Simulation summary

crystal & space group & experiment & method & result \\
\hline
Ag₃CaO₁₂Ti₄ & No. 204 & - & r²SCAN & maximum local moment m_max 0.43 μB; saturation magnetization 0.00 T; energy gain of the FM state over the most stable alternative spin configuration -14.8 meV per magnetic atom \\
O₇S₃Si₂Y₄ & No. 141 & band gap = 3.6 eV (approximate) & r²SCAN & calculated band gap Eg 2.97 eV \\